DFT results

Si dangling bond (backed by three C) with added SH near the interface of SiO2 on the polar faces of 4H-SiC, 0.8 Å into the 4H-SiC from its (0001) silicon-face interface with SiO2 (interface 1); HISS (remark: one site in one model; one charge is only metastable; a lower structure may be missing; the passivant also bonds to other atoms; the same calculation in HSE06 missed its lab check); +2/+1 CTL referenced to the 4H-SiC VBM -0.13 eV